First-principles data

When a Pca2_1 HfO2 (111) slab in vacuum (3 cation layers) (polar axis c, with 4 H2O taken up on each face and 1 × (H⁺ taken off on the positive face and H⁺ added on the negative face) per 45 Å² cell) is calculated with r²SCAN on r²SCAN+rVV10 geometries (remark: not checked against measurements), the surface energy (mean of both faces, relative to the crystal and free H2O at 0 K) is -0.34 J/m^2, the energy with respect to the bulk monoclinic (P21/c) phase and isolated H2O at 0 K is -97.2 meV per cation, the total energy of the corresponding bulk phase relative to the bulk m-phase (P21/c) is 61.7 meV per cation and the cumulative H2O adsorption energy per cell on the initially bare film (negative if energetically favoured) is -9.910 eV.